formula  symmetry  case  method  result  experiment
TaNbN2  P-3m1  (10-10) surface, 5.0 Å film  GGA-PBE  density of states N(E) averaged over approximately EF ± 0.2 eV 0.596 states/eV per atom  -
monoclinic Ga2Cu2S3Se  C2, No. 5  -  PBEsol+D3(BJ)  computed maximum bandgap in the neighbourhood of the Fermi energy 0.787 eV; computed electronic gap between occupied and empty levels 0.787 eV  CuGaS1.5Se0.5 (alloy, I-42d): optical gap 2.14 eV (absorption)
In3P2Sb  Pm  -  GGA-PBEsol  atomic volume 28.2 Å³ per atom  -
orthorhombic YLaO2I2  Imma, No. 74  2D sheet, 1 layer thick  PBE+D3(BJ)  average nearest-neighbor distance 2.647 Å; vertical distance between the top and bottom atoms 6.161 Å; lattice parameter a 5.687 Å; unit-cell parameter b 5.700 Å  -
(100)-oriented tetragonal Lu2Si3N4O3 surface  P-421m, No. 113  film thickness 11.4 Å  r²SCAN  computed min. direct gap 1.871 eV  -
W4MoN5  P-6m2  B substituting for N (site 1 of 3), 1 in 20  GGA-PBEsol  substitution energy E_sub -1.10 eV  -
MgCdZn2O4  P3m1  (11-20) surface, 5.0 Å film  HSE06@PBE  conduction band minimum below the vacuum level 4.10 eV  -
monoclinic ordered Ge0.5Si2.5N4  Pm, No. 6  neutral Ge antisite on the Si site (site 2 of 5), 28-atom host supercell  GGA-PBE  computed maximum bandgap in the neighbourhood of the Fermi energy 3.757 eV; computed electronic gap between occupied and empty levels 3.757 eV  -
(010)-oriented orthorhombic HfSr2O4 surface  Pbam, No. 55  film thickness 10.3 Å  PBE0@PBE  ionization potential 5.98 eV  -
tetragonal Sc2PBr3  P4/mmm, No. 123  neutral P antisite on the Br site (2-fold site), vs. pure elements, 24 atoms/cell  LDA  formation energy 3.52 eV  -
orthorhombic NiIr2RuSi8  Cmmm, No. 65  -  r2SCAN+rVV10  density of states N(E) averaged over approximately EF ± 0.4 eV 0.321 states/eV per atom  -
(110)-oriented tetragonal ordered Ta0.5Nb0.5C surface  P4/mmm, No. 123  film thickness 4.5 Å  GGA-PBEsol  γ_surf 1.93 J/m²  -
cubic ordered CdTe0.75Se0.25  P-43m, No. 215  -  PET-MAD-S 1.6 (machine-learned potential)  arithmetic mean of the Voigt and Reuss shear moduli 13.55 GPa; isotropic Young's modulus in the Voigt–Reuss–Hill (VRH) scheme 36.50 GPa; max. Γ phonon freq. (computed cell) 156.7 cm-1; energy of mixing ΔE_mix (reference states: CdTe and CdSe, both in space group F-43m) 9.259 meV atom⁻¹; isotropic Poisson ratio (VRH) 0.346; aggregate compressional wave velocity VP 3.202 km/s  -
Na3SbO3  I-43m  neutral Na vacancy, 28-atom cell  GGA-PBE  net spin magnetisation per cell 0.995 Bohr magnetons; highest spin moment of any atom 0.121 Bohr magnetons  -
zinc-blende AlP  F-43m  -  PW91  atomic volume 21.2 Å³ per atom  -
Ti2SnZrSe8  -  2D sheet  GGA-PBE  mixing enthalpy ΔH_mix with respect to ZrTiSe4 and SnTiSe4 in the same 2D structure 14.60 meV atom⁻¹  -